{"compound": "TaV14Mo", "space_group": "Cmmm, #65", "method": "r2SCAN", "field gradient Vzz (Ta) [×10²¹ V/m²]": -3.06, "field gradient's asymmetry (Ta)": 0.81, "quadrupole coupling size (Ta) [MHz]": 235, "highest NQR line (Ta) [MHz]": 46.8, "field gradient Vzz (Mo) [×10²¹ V/m²]": 1.47, "field gradient's asymmetry (Mo)": 0.75}
{"compound": "Na3Ce3PaS8", "space_group": "R-3m, #166", "method": "r2SCAN+rVV10", "field gradient Vzz (Na) [×10²¹ V/m²]": -0.094, "field gradient's asymmetry (Na)": 0.38, "quadrupole coupling size (Na) [MHz]": 0.237, "highest NQR line (Na) [MHz]": 0.122}
{"compound": "ScZrCo2", "space_group": "P4/mmm, #123", "method": "r2SCAN", "field gradient Vzz (Sc) [×10²¹ V/m²]": -0.41, "field gradient's asymmetry (Sc)": 0.00, "quadrupole coupling size (Sc) [MHz]": 2.18, "highest NQR line (Sc) [MHz]": 0.466, "field gradient Vzz (Zr) [×10²¹ V/m²]": 0.67, "field gradient's asymmetry (Zr)": 0.00}
{"compound": "AgC2N2H4S", "space_group": "P-1, #2", "method": "r2SCAN+rVV10", "field gradient Vzz (Ag) [×10²¹ V/m²]": -17.3, "field gradient's asymmetry (Ag)": 0.19, "field gradient Vzz (S) [×10²¹ V/m²]": 20.2, "field gradient's asymmetry (S)": 0.07, "quadrupole coupling size (S) [MHz]": 33.8, "highest NQR line (S) [MHz]": 16.9}
{"compound": "BiAlSe2", "space_group": "C2/c", "method": "r2SCAN+rVV10", "field gradient Vzz (Bi) [×10²¹ V/m²]": 62.3, "field gradient's asymmetry (Bi)": 0.02, "quadrupole coupling size (Bi) [MHz]": 636, "highest NQR line (Bi) [MHz]": 106, "field gradient Vzz (Al) [×10²¹ V/m²]": -0.46, "field gradient's asymmetry (Al)": 0.74}
{"compound": "TmNi4Au", "space_group": "F-43m, #216", "method": "r2SCAN", "field gradient Vzz (Tm) [×10²¹ V/m²]": 0.00, "field gradient Vzz (Ni) [×10²¹ V/m²]": 0.28, "field gradient's asymmetry (Ni)": 0.00, "quadrupole coupling size (Ni) [MHz]": 1.08, "highest NQR line (Ni) [MHz]": 0.539, "field gradient Vzz (Au) [×10²¹ V/m²]": 0.00}
{"compound": "TiW(PO4)3", "space_group": "R3c, #161", "method": "r2SCAN+U", "field gradient Vzz (P) [×10²¹ V/m²]": -2.19, "field gradient's asymmetry (P)": 0.30}
{"compound": "Ti3Mn2Cu", "space_group": "P4/mmm, #123", "method": "r2SCAN", "field gradient Vzz (Mn) [×10²¹ V/m²]": -0.14, "field gradient's asymmetry (Mn)": 0.00, "quadrupole coupling size (Mn) [MHz]": 1.09, "highest NQR line (Mn) [MHz]": 0.326, "field gradient Vzz (Cu) [×10²¹ V/m²]": -0.92, "field gradient's asymmetry (Cu)": 0.00}
{"compound": "MgV2O2F6", "space_group": "C2", "method": "r2SCAN+U", "field gradient Vzz (Mg) [×10²¹ V/m²]": 2.74, "field gradient's asymmetry (Mg)": 0.61, "quadrupole coupling size (Mg) [MHz]": 13.2, "highest NQR line (Mg) [MHz]": 3.73, "field gradient Vzz (V) [×10²¹ V/m²]": 2.16, "field gradient's asymmetry (V)": 0.87}
{"compound": "Li2TlVSe4", "space_group": "I-42m, #121", "method": "r2SCAN+rVV10", "field gradient Vzz (Li) [×10²¹ V/m²]": 0.145, "field gradient's asymmetry (Li)": 0.00, "quadrupole coupling size (Li) [MHz]": 0.140, "highest NQR line (Li) [MHz]": 0.070, "field gradient Vzz (Tl) [×10²¹ V/m²]": 3.02, "field gradient's asymmetry (Tl)": 0.00}
{"compound": "Rb4Tl3AgCl8", "space_group": "R-3m, #166", "method": "r2SCAN+rVV10", "field gradient Vzz (Tl) [×10²¹ V/m²]": 4.12, "field gradient's asymmetry (Tl)": 0.78, "field gradient Vzz (Ag) [×10²¹ V/m²]": 0.93, "field gradient's asymmetry (Ag)": 0.38}
{"compound": "α-tantalum oxyphosphate", "method": "r2SCAN", "field gradient Vzz (Ta) [×10²¹ V/m²]": -10.8, "field gradient's asymmetry (Ta)": 0.00, "quadrupole coupling size (Ta) [MHz]": 824, "highest NQR line (Ta) [MHz]": 177, "field gradient Vzz (P) [×10²¹ V/m²]": 1.61, "field gradient's asymmetry (P)": 0.00}
{"compound": "ScMn3Pt12", "space_group": "P4/mmm, #123", "method": "r2SCAN", "field gradient Vzz (Sc) [×10²¹ V/m²]": -0.14, "field gradient's asymmetry (Sc)": 0.00, "quadrupole coupling size (Sc) [MHz]": 0.763, "highest NQR line (Sc) [MHz]": 0.163}
{"compound": "Y4Co3In16", "space_group": "P4/mmm", "method": "r2SCAN", "field gradient Vzz (Y) [×10²¹ V/m²]": -1.79, "field gradient's asymmetry (Y)": 0.83}
{"compound": "Pb(PF6)Br", "space_group": "P1, #1", "method": "r2SCAN", "field gradient Vzz (Pb) [×10²¹ V/m²]": 22.2, "field gradient's asymmetry (Pb)": 0.96, "field gradient Vzz (P) [×10²¹ V/m²]": 2.96, "field gradient's asymmetry (P)": 0.50, "field gradient Vzz (Br) [×10²¹ V/m²]": -23.1, "field gradient's asymmetry (Br)": 0.29}
{"compound": "Cs2PbGeO4", "space_group": "Pmmn, #59", "method": "r2SCAN", "field gradient Vzz (Cs) [×10²¹ V/m²]": 13.0, "field gradient's asymmetry (Cs)": 0.32, "quadrupole coupling size (Cs) [MHz]": 1.08, "highest NQR line (Cs) [MHz]": 0.228, "field gradient Vzz (Pb) [×10²¹ V/m²]": -22.4, "field gradient's asymmetry (Pb)": 0.97}
{"compound": "IrCu5Ga2", "space_group": "Pbam", "method": "r2SCAN", "field gradient Vzz (Ga) [×10²¹ V/m²]": 5.16, "field gradient's asymmetry (Ga)": 0.01, "quadrupole coupling size (Ga) [MHz]": 21.3, "highest NQR line (Ga) [MHz]": 10.7}
{"compound": "ScNi4Zn", "space_group": "F-43m, #216", "method": "r2SCAN", "field gradient Vzz (Sc) [×10²¹ V/m²]": 0.00, "field gradient Vzz (Ni) [×10²¹ V/m²]": -2.47, "field gradient's asymmetry (Ni)": 0.00, "quadrupole coupling size (Ni) [MHz]": 9.69, "highest NQR line (Ni) [MHz]": 4.84, "field gradient Vzz (Zn) [×10²¹ V/m²]": 0.00}
{"compound": "Co3(C4O4)2(OH)2", "space_group": "C2/m, #12", "method": "r2SCAN", "field gradient Vzz (H) [×10²¹ V/m²]": 4.50, "field gradient's asymmetry (H)": 0.00, "quadrupole coupling size (H) [MHz]": 0.311, "highest NQR line (H) [MHz]": 0.233}
{"compound": "Cs2BaPb2Se4", "space_group": "C2/m", "method": "r2SCAN+rVV10", "field gradient Vzz (Cs) [×10²¹ V/m²]": -5.13, "field gradient's asymmetry (Cs)": 0.50, "quadrupole coupling size (Cs) [MHz]": 0.425, "highest NQR line (Cs) [MHz]": 0.089, "field gradient Vzz (Ba) [×10²¹ V/m²]": -5.35, "field gradient's asymmetry (Ba)": 0.13}
{"compound": "CsAtCl6", "space_group": "R-3m", "method": "r2SCAN+rVV10", "field gradient Vzz (Cl) [×10²¹ V/m²]": 22.2, "field gradient's asymmetry (Cl)": 0.12, "quadrupole coupling size (Cl) [MHz]": 43.9, "highest NQR line (Cl) [MHz]": 22.0}
{"compound": "Pb2CoPaS5", "space_group": "Cmc2_1, #36", "method": "r2SCAN", "field gradient Vzz (Co) [×10²¹ V/m²]": -2.42, "field gradient's asymmetry (Co)": 0.98, "quadrupole coupling size (Co) [MHz]": 24.5, "highest NQR line (Co) [MHz]": 4.72}
{"compound": "FrLiMnS2", "space_group": "I-4m2", "method": "r2SCAN+rVV10", "field gradient Vzz (Fr) [×10²¹ V/m²]": -10.3, "field gradient's asymmetry (Fr)": 0.00, "field gradient Vzz (Li) [×10²¹ V/m²]": 0.021, "field gradient's asymmetry (Li)": 0.01, "quadrupole coupling size (Li) [MHz]": 0.020, "highest NQR line (Li) [MHz]": 0.010}
{"compound": "La2ScIn3", "space_group": "P4/mmm", "method": "r2SCAN", "field gradient Vzz (La) [×10²¹ V/m²]": -4.93, "field gradient's asymmetry (La)": 0.00, "quadrupole coupling size (La) [MHz]": 24.6, "highest NQR line (La) [MHz]": 5.26, "field gradient Vzz (Sc) [×10²¹ V/m²]": 0.84, "field gradient's asymmetry (Sc)": 0.00}
{"compound": "NaTl3Np2Te6", "space_group": "C2/m", "method": "r2SCAN+rVV10", "field gradient Vzz (Na) [×10²¹ V/m²]": -0.183, "field gradient's asymmetry (Na)": 0.61, "quadrupole coupling size (Na) [MHz]": 0.461, "highest NQR line (Na) [MHz]": 0.244}
{"compound": "Mg4Ag3Ga2", "space_group": "C2/m", "method": "r2SCAN", "field gradient Vzz (Ga) [×10²¹ V/m²]": 0.74, "field gradient's asymmetry (Ga)": 0.44, "quadrupole coupling size (Ga) [MHz]": 3.04, "highest NQR line (Ga) [MHz]": 1.57}
{"compound": "Ag3Sc3TiS8", "space_group": "R-3m, #166", "method": "r2SCAN", "field gradient Vzz (Ti) [×10²¹ V/m²]": -0.25, "field gradient's asymmetry (Ti)": 0.00, "quadrupole coupling size (Ti) [MHz]": 1.51, "highest NQR line (Ti) [MHz]": 0.324}
{"compound": "Ta4Nb3W2", "space_group": "C2/m, #12", "method": "r2SCAN", "field gradient Vzz (W) [×10²¹ V/m²]": -4.30, "field gradient's asymmetry (W)": 0.55}
{"compound": "La5Pd5Cu2", "space_group": "C2/m, #12", "method": "r2SCAN", "field gradient Vzz (Cu) [×10²¹ V/m²]": 6.94, "field gradient's asymmetry (Cu)": 0.27, "quadrupole coupling size (Cu) [MHz]": 36.9, "highest NQR line (Cu) [MHz]": 18.7}
{"compound": "bismuth sulfobromide", "space_group": "Pnma, #62", "method": "r2SCAN+rVV10", "field gradient Vzz (Bi) [×10²¹ V/m²]": -20.9, "field gradient's asymmetry (Bi)": 0.77, "quadrupole coupling size (Bi) [MHz]": 213, "highest NQR line (Bi) [MHz]": 33.8, "field gradient Vzz (S) [×10²¹ V/m²]": -3.85, "field gradient's asymmetry (S)": 0.34}
{"compound": "MnCoSn4", "space_group": "I4/m, #87", "method": "r2SCAN", "field gradient Vzz (Co) [×10²¹ V/m²]": 0.64, "field gradient's asymmetry (Co)": 0.00, "quadrupole coupling size (Co) [MHz]": 6.53, "highest NQR line (Co) [MHz]": 1.40, "field gradient Vzz (Sn) [×10²¹ V/m²]": -9.26, "field gradient's asymmetry (Sn)": 0.15}
{"compound": "C8H13NO3", "space_group": "P-1", "method": "r2SCAN+rVV10", "field gradient Vzz (N) [×10²¹ V/m²]": -10.8, "field gradient's asymmetry (N)": 0.97, "quadrupole coupling size (N) [MHz]": 5.31, "highest NQR line (N) [MHz]": 5.27}